Simulation summary

formula  symmetry  case  theory  remark  result
AgAu2GaSc4  R-3m  -  r2SCAN meta-GGA  -  lattice parameter a 4.784 Å; cell parameter along the c axis 23.46 Å; calculated density 8.049 g/cc; average nearest-neighbour interatomic distance 2.913 Å; smallest interatomic separation 2.905 Å
Hg3Zn3S4Se2  Cm  neutral Hg-on-Se antisite (next to 1 Hg and 3 Zn), 36-atom cell  GGA-PBEsol  -  mean radial displacement of the defect's first coordination shell (positive outward) 0.068 Å; max. displacement of host atoms 1.229 Å
AlSb2Ti8  C2/m  (100) facet, 13.3 Å slab  HSE06 hybrid DFT  -  WF 3.94 eV
YZrZn4  F-43m  neutral Zr vacancy, 24-atom cell  GGA-PBEsol  -  density of states within about 0.4 eV of the Fermi energy 0.811 states/eV per atom
CoHf4Ir4Ni3Zr4  P-43m  -  GGA-PBEsol  -  density of states within about 0.4 eV of the Fermi energy 0.896 states/eV per atom; near-EF spin polarization -3.86 %; largest atomic spin magnetic moment 0.785 Bohr magnetons; enthalpy of mixing ΔH_mix from the F-43m end members HfZrIrCo and HfZrIrNi 1.904 meV/atom
Ta4RhCo  P4/mcc  Fe substituting for Co, 1 in 4  GGA-PBEsol  -  ΔE_sub 0.26 eV
Hf3ZrN2  C2/m  neutral Zr vacancy, 36-atom cell, from the pure elements  r2SCAN meta-GGA  -  formation enthalpy 3.91 eV
LaY14Zr  P4/mmm  neutral lanthanum antisite on the yttrium site (La(Y)) (site 4 of 5), 32-site supercell, all Δμ = 0 relative to the elemental phases  HSE06 hybrid DFT  doubtful: it includes the strain energy of another functional's geometry  formation enthalpy -0.01 eV